First-principles data

BaSrTiSnO₆ (space group F4̄3m, No. 216); RPBE (remark: doubtful); hole mass (harmonic mean over directions) 1.129 m_e
Ga₂AlPAs₂ (space group Imm2, No. 44); DFT (PBEsol); hole mass (harmonic mean over directions) 0.149 m_e
BaSr₃Ca₂Mo₂O₁₂ (space group P4̄m2, No. 115); r2SCAN meta-GGA (remark: doubtful); hole mass (harmonic mean over directions) 1.644 m_e
In₃GaScAlN₆ (space group Cm, No. 8); r2SCAN meta-GGA (remark: doubtful); hole mass (harmonic mean over directions) 0.565 m_e
Al₄SbPAs₂ (space group Pm, No. 6); r2SCAN meta-GGA; hole mass (harmonic mean over directions) 0.294 m_e
NaAlAsI (space group Fmmm, No. 69); DFT (PBE); hole mass (harmonic mean over directions) 1.109 m_e
Sb8Te4SeS7 (space group Pm); PBE+D3(BJ); hole mass (harmonic mean over directions) 0.513 m_e; energy of mixing from Sb8Se5S7 and Sb8Te5S7 in the Pm structure -0.484 meV/atom
HfZrSe4 (space group P2/c), sheet, 1 layer; rev-vdW-DF2; hole mass (harmonic mean over directions) 0.173 m_e
InBr₃ (space group C2/m, No. 12), 2D sheet, 2L; LAK (remark: doubtful); hole mass (harmonic mean over directions) 2.388 m_e
Sc₈InGaAl₂N₁₂ (space group P1̄, No. 2); r2SCAN meta-GGA; hole mass (harmonic mean over directions) 0.716 m_e; energy of mixing from Sc4InAlN6 and Sc4GaAlN6 in the C2/m structure 5.517 meV/atom
BiSbTe₃ (space group P2/m, No. 10); r2SCAN meta-GGA; hole mass (harmonic mean over directions) 0.065 m_e [lab value: BiSbTe3 (R-3m): hole mass = 0.14 m_e (single crystal, cyclotron mass, p-type metallic sample, Shubnikov-de Haas oscillations)]
In₃Ga₂P₄As (space group Imm2, No. 44); DFT-LDA; hole mass (harmonic mean over directions) 0.116 m_e
WMo2Se6 (space group Cm); PBE+D3(BJ); hole mass (harmonic mean over directions) 0.865 m_e
B₂CSe, 2D sheet; DFT (PBEsol); hole mass (harmonic mean over directions) 0.249 m_e
InGaAl₂O₆ (space group R3, No. 146); DFT (PBE) (remark: doubtful); hole mass (harmonic mean over directions) 2.048 m_e
YScTaNbO8 (space group P2); DFT (PBEsol); hole mass (harmonic mean over directions) 1.998 m_e; energy of mixing from YScTa2O8 and YScNb2O8 in the P2 structure 1.446 meV/atom
HfZrO4 (space group C2/m), sheet, 1 layer; PBE+D3(BJ) (remark: doubtful); hole mass (harmonic mean over directions) 1.739 m_e
Cs₂LaYZn₂Te₆ (space group C2/m, No. 12); DFT (PBE); hole mass (harmonic mean over directions) 0.423 m_e; shear modulus (Hill average) 7.59 GPa; Young's modulus (Hill average) 19.75 GPa; highest zone-centre vibration of the computed cell 183.7 cm⁻¹; energy of mixing from CsLaZnTe3 and CsYZnTe3 in the Cmcm structure 0.919 meV/atom; Poisson's ratio (Hill average) 0.301
Pb2ZrTiO6 (space group P4mm); DFT (PBE); hole mass (harmonic mean over directions) 0.583 m_e
La₂ScInO₆ (space group P2₁/c, No. 14); r2SCAN+rVV10; hole mass (harmonic mean over directions) 1.165 m_e
Al₂InGa₉Se₁₂ (space group P31m, No. 157); DFT-LDA; hole mass (harmonic mean over directions) 0.214 m_e
Sb₂Se₃ (space group Pnma, No. 62), 2D sheet, 2L; DFT-LDA; hole mass (harmonic mean over directions) 0.684 m_e
Mg₃ZnHg₂O₆ (space group C2, No. 5); DFT (PBEsol); hole mass (harmonic mean over directions) 0.344 m_e; shear modulus (Hill average) 26.31 GPa; Young's modulus (Hill average) 73.23 GPa; highest zone-centre vibration of the computed cell 541.8 cm⁻¹; energy of mixing from MgZnO2 and MgHgO2 in the P-4m2 structure 5.390 meV/atom
InGaAlAs₃ (space group Imm2, No. 44); DFT (PBEsol); hole mass (harmonic mean over directions) 0.091 m_e; shear modulus (Hill average) 35.11 GPa; Young's modulus (Hill average) 89.32 GPa; Poisson's ratio (Hill average) 0.272; Vickers hardness (empirical estimate) 5.302 GPa